## amorphous Ta₂O₅ with a surface OH density of 4.7 nm⁻², surface O atom (bonded to H and Ta; 0.3 Å below the surface's top heavy atom)
r²SCAN ΔSCF on r²SCAN+rVV10 geometries results
remark: its lab check passed, but had no case like this; one small patch, and a learned potential made the glass; the surface is metastable, as it has a lower form
core-level O 1s binding energy (from the vacuum level, calibrated to one measured line): 537.35 eV
core-level O 1s binding-energy shift (relative to the substrate's own line): 2.12 eV
initial-state part of the O 1s shift (relative to the substrate's own line): 0.83 eV
final-state (screening) part of the O 1s shift (relative to the substrate's own line): 1.29 eV

## Mn-doped Σ9 (221)[11̄0] symmetric tilt grain boundary of fcc Cu, A = 0.77 nm² per solute
RPBE results
remark: the same calculation in r2SCAN missed its lab check
segregation energy from a substitutional site in bulk Cu (negative if bound) (most stable site): -0.04 eV

## H interstitial near SiO₂ on polar-face 4H-SiC, 1.6 Å into the amorphous SiO2 from interface 1, the Si face, (0001), of 4H-SiC against SiO2, bonded to 1 O at charge +1, bonded to 1 Si at charge -1
hybrid DFT (HSE06) results
remark: one site in one model; its depth differs with its charge; this method missed its lab check
transition level above valence band of 4H-SiC (+1/-1): 2.55 eV
transition level below conduction band of 4H-SiC (+1/-1): 0.59 eV
transition level above valence band of amorphous SiO2 (+1/-1): 4.79 eV
transition level below conduction band of amorphous SiO2 (+1/-1): 2.68 eV

## half-Heusler MgNiBi
LAK results
remark: not checked against measurements
product ρλ of resistivity and mean free path (constant mean free path): 11.2 ×10⁻¹⁶ Ω m²

## beta-Si₃N₄, H interstitial adjacent to a Ge-on-Si substitution (Hᵢ–Ge_{Si}), charge +1, C1 symmetry, atom: the defect's H, with 1 N as neighbours
DFT (r2SCAN) results
distance H···N (to the nearest acceptor that the N-H faces): 1.63 Å
distance N···N (to the nearest acceptor that the N-H faces): 2.7 Å
angle N-H···N (to the nearest acceptor that the N-H faces): 180 degrees

## amorphous In-Zn oxide (In:Zn = 1:5), O atom (bonded to 1 In and 3 Zn; 3.46 Å from the defect) at an O vacancy (charge +2; the missing O was bonded to 3 In and 2 Zn; nearest metals In at 2.5 Å, In at 2.5 Å, Zn at 2.5 Å, In at 2.6 Å and Zn at 2.7 Å)
DFT (r2SCAN) results
remark: such values missed their lab check; a learned potential made the glass
quadrupole coupling C_Q of ¹⁷O: -1.81 MHz
field-gradient asymmetry η: 0.59

## solid Al(C8H13O3)3 (C8H13O3 has SMILES CC([O-])=CC(=O)OC(C)(C)C), molecular solid crystallizing in P21/c, primitive cell containing 4 formula units
rev-vdW-DF2 results
remark: the volume may be wrong, to judge by measurements
mean Al-O bond length: 1.898 Å
shortest intermolecular H-H contact: 2.01 Å
shortest intermolecular C-H contact: 2.80 Å
shortest intermolecular O-H contact: 2.55 Å

## the gas-phase dissociation GeH3(SMe) → GeH2(SMe) + H
r²SCAN-D4//ωB97X-D3(BJ) results
remark: not checked against measurements
bond dissociation energy at 0 K: 3.27 eV

## bare (0001) surface of α-Al₂O₃, band of the antisymmetric Si-C stretch of CH3 bonded to Si (mixed with the rock of CH3 bonded to Si; one mode per cell) at the reacting site after the step SiMe3(NMe2) → SiMe3* + NMe2*, simulation cell of 1.4 nm²
r²SCAN+rVV10 results
remark: such values missed their lab check in r2SCAN+rVV10; the product may have lower forms
harmonic wavenumber: 678 cm-1

## clean (101̄0) face of GaN, neutral In atom on Ga's site, surface supercell of 1.32 nm²
ωB97M-V//r²SCAN+rVV10 results
remark: r2SCAN+rVV10 missed its lab check
segregation energy from the sixth atomic layer to the top atomic layer (negative if favourable): -0.18 eV
segregation energy from the sixth atomic layer to the second atomic layer (negative if favourable): 0.06 eV
segregation energy from the sixth atomic layer to the third atomic layer (negative if favourable): -0.11 eV
segregation energy from the sixth atomic layer to the fourth atomic layer (negative if favourable): -0.01 eV

## gas-phase dissociative electron attachment e⁻ + InMeI2 → InI2 + CH3⁻
B2GP-PLYP-D3(BJ)//ωB97X-D3(BJ) results
remark: not checked against measurements
thermochemical threshold energy at 0 K: 2.46 eV

## reaction H2* + F* → HF* + H* on Mo/N-terminated β-Mo2N(001)
harmonic transition-state theory on r²SCAN+rVV10//rev-vdW-DF2 results
remark: the same calculation in rev-vdW-DF2 missed its lab check on barriers
log10 of the forward rate constant in s⁻¹ (200 °C, per site at unit coverages): -0.2
log10 of the forward rate constant in s⁻¹ (300 °C, per site at unit coverages): 2.3
log10 of the forward rate constant in s⁻¹ (400 °C, per site at unit coverages): 4.1
log10 of the backward rate constant in s⁻¹ (300 °C, per site at unit coverages): 11.9

## α-cristobalite SiO₂(101) with a single-silanol density of 4.9 nm⁻², band of the Si-O stretch of OH bonded to Si (mixed with the motion of the slab's own bonds; one mode per cell) at the reacting site after the step O-H* + RuCp2 → O-Ru(C5H5)* + CpH, simulation cell of 1.6 nm²
r²SCAN+rVV10 results
remark: the product may have lower forms
mean length of the stretching bonds: 1.627 Å
Cartesian force constant between the bond's two atoms (along the bond): 26.4 eV/Å²
share of the named motion in the band: 77 %

## the gas-phase dissociation Hf(NMe2)2(OH)2 → Hf(NMe2)2(OH) + OH
PBE0-D3(BJ)//ωB97X-D3(BJ) results
remark: not checked against measurements
bond dissociation energy at 0 K: 5.52 eV

## the aqueous cleavage of the Ge-Ge bond of Ge(GeH3)(OH)2-GeH3 (a cluster model of germanium) by OH⁻ with N(CH3)4⁺, 3 further explicit waters, etchant at 1 mol/L, its parts already together, associative path
ωB97M-V/C-PCM//B3LYP-D4 results
remark: this method missed its lab check; the change with temperature is unreliable; ωB97M-V's barriers for Ge and SiGe are far above those from measured etch rates
log10 of the Eyring rate per bond in s⁻¹ (80 °C, 1 mol/L of preassociated etchant): 4.6

## rutile SnO₂ in P4₂/mnm, tetragonal, W-on-Sn substitution (W_{Sn}), defect charge of +2
DFT (r2SCAN) results
distance from W to O (the 4 nearest O): 1.93 Å
stretching force constant between W and O (the 4 nearest O): 9.4 eV/Å²
distance from W to O (the 5th to 6th nearest O): 1.95 Å
stretching force constant between W and O (the 5th to 6th nearest O): 7.1 eV/Å²

## bond scission of adsorbed CH₂CHCHN(CH₂)CH₂ that gives CH₂NCH₂* and CH₂CHCH* on the Si-terminated (111) surface of NiSi₂
harmonic transition-state theory on rev-vdW-DF2 results
remark: this method missed its lab check on barriers
log10 of the forward rate constant in s⁻¹ (200 °C): -0.2
log10 of the forward rate constant in s⁻¹ (300 °C): 2.2
log10 of the forward rate constant in s⁻¹ (400 °C): 4.0
log10 of the backward rate constant in s⁻¹ (300 °C, per site at unit coverages): 0.8

## the reaction SiH3Cl* → SiH3* + Cl* on Si-terminated tetragonal MoSi2(112)
harmonic transition-state theory on RPBE//rev-vdW-DF2 results
log10 of the backward rate constant in s⁻¹ (300 °C, per site at unit coverages): -3.6
log10 of the reaction probability per collision from the gas (300 °C): -9.6

## amorphous 2:1:1 indium-gallium-zinc oxide, O atom (bonded to 2 In and 1 Zn; 3.37 Å from the defect) at an O vacancy holding two H (charge +2; as one H on metal and a hydroxyl; the missing O was bonded to 4 In; nearest metals In at 2.0 Å, In at 2.3 Å, In at 2.4 Å, In at 2.7 Å and In at 3.6 Å)
DFT (r2SCAN) results
remark: not checked against measurements; a learned potential made the glass; without the cell's charged background, about 0.2 eV higher per unit of positive charge; with the core hole its sign may differ
initial-state O 1s binding-energy shift (relative to its element's mean in the defect-free film): -0.01 eV
initial-state O 1s binding-energy shift (relative to the same atom without the defect): -0.04 eV

## free pair of neutral magnesium and silicon atoms, lowest electronic state found, relative to the separated-atom limit
scalar-relativistic CCSD(T) results
remark: not checked against measurements
interaction energy (2.4 Å apart): -0.826 eV

## RhAl in Pm3̄m, cubic, Rh interstitial (Rhᵢ)
RPBE + dilute-defect thermodynamics results
remark: not checked against measurements; a host atom left its site as it relaxed; may not be converged with the cell's size
effective formation energy at low temperature (stoichiometric crystal): 6.92 eV

## wurtzite ZnO (112̄0) slab model (space group P63mc, 3 cation layers, no substrate), unpassivated
HSE06 on r²SCAN+rVV10 geometries results
remark: not checked against measurements
surface energy (mean of both faces): 1.08 J/m2
energy relative to the bulk wurtzite (P63mc) phase: 653.1 meV per cation
magnitude of the difference between its faces' vacuum levels: 0.00 eV

## Ru4 cluster adsorbed on clean TiN(100), lowest-energy geometry found, no chemical reaction with the support
DFT-PBEsol results
remark: the same calculation in r2SCAN+rVV10 missed its lab check
binding energy per atom against isolated adatoms (positive if bound): 1.09 eV
energy to detach one atom as an isolated adatom: 1.79 eV
energy per atom relative to the bulk metal: 2.12 eV
binding energy per atom against free atoms (positive if bound): 5.64 eV
energy to split into adsorbed clusters of 2 and 2 atoms: 2.10 eV

## the reaction H2O* → OH* + H* on Si-terminated Mo5Si3(110)
RPBE//rev-vdW-DF2 results
activation barrier from the adsorbed reactant: 0.76 eV
energy of the transition state relative to the gas-phase reactant: 0.71 eV